{"compound": "orthorhombic MoPd2(100) surface", "space_group": "Cmcm, orthorhombic", "system": "8.2 Å thick film", "method": "SOGGA", "near-Fermi-level density of states (DOS, window half-width ≈ 0.2 eV) [states/eV per atom]": 1.319}
{"compound": "rhombohedral NaCa3RuO6", "space_group": "R-3c, rhombohedral", "system": "Ir atom occupying a Ru lattice site, 1 of 4 replaced", "method": "r²SCAN+rVV10", "remark": "not the ground state", "total magnetization of the cell [Bohr magnetons]": 11, "maximum atom-resolved spin moment [Bohr magnetons]": 1.745}
{"compound": "rhombohedral SnS2", "space_group": "R-3m, rhombohedral", "system": "Hf atom occupying a Sn lattice site (site 2 of 2), 1 of 12 replaced", "method": "r2SCAN", "remark": "doubtful: it includes the strain energy of another functional's geometry", "ΔE_sub [eV]": -3.4}
{"compound": "monoclinic PtPd6Ag2", "space_group": "C2/m, monoclinic", "method": "TM", "calculated E_g [eV]": 0.0}
{"compound": "orthorhombic RuB(100) surface", "space_group": "Immm, orthorhombic", "system": "8.7 Å thick film", "method": "r²SCAN+SOC", "calculated E_g [eV]": 0.0}
{"compound": "TiAg3Zn12", "space_group": "P4/mmm", "system": "Al substituting for Zn (site 2 of 5), 8.33% Al", "method": "LDA", "near-Fermi-level density of states (DOS, window half-width ≈ 0.4 eV) [states/eV per atom]": 0.384}
{"compound": "monoclinic Zn2Ti3O8", "space_group": "C2/m, monoclinic", "system": "neutral interstitial Li atom, 26-site supercell", "method": "mBEEF", "remark": "doubtful: a missing or small moment may come from starting with too little spin, or none", "calculated largest gap near E_F [eV]": 3.078}
{"compound": "tetragonal NaZnHgGaO4", "space_group": "I-4, tetragonal", "method": "LDA", "m_e* [m_0]": 0.16}
{"compound": "tetragonal Ta2Co", "space_group": "I4/mcm, tetragonal", "system": "Ga atom occupying a Ta lattice site, 1 of 16 replaced", "method": "PBEsol", "ΔE_sub [eV]": 0.4}
{"compound": "orthorhombic Mg4Hf2Zr2Cu3AgIn4", "space_group": "Cmm2, orthorhombic", "method": "PET-OMAD-S (machine-learned potential)", "K_0 [GPa]": 87}
{"compound": "triclinic Ta3W2Mo2", "space_group": "P-1, triclinic", "method": "r²SCAN+rVV10", "ΔE_f [eV atom⁻¹]": -0.1}
{"compound": "tetragonal Pt3Se4", "space_group": "I4_1/amd, tetragonal", "system": "Cu atom occupying a Pt lattice site (6-fold site), 1 of 12 replaced", "method": "HSE06", "ΔE_sub [eV]": 1.2}